DFT results

Within DFT-PBEsol, a rhenium-on-tin substitution in stannite copper zinc tin sulfide (sublattice concentration 1/5) is found to have a substitution energy E_sub of 1.91 eV.